SrYAuSe2S in Pm, No. 6; DFT (r2SCAN) (remark: doubtful: the cell and its end members may not have kept one structure); energy of mixing from SrYAuSe3 and SrYAuS3 in the P21/m structure: 18.13 meV/atom